Computed values

AgAl6 (R-3, no. 148) was studied in EAM (force field), where its bulk modulus equals 89 GPa.
bcc In was studied in PBE, where its bulk modulus equals 34 GPa. In the lab, In (tetragonal, I4/mmm) shows a bulk modulus of 41.1 GPa (298 K).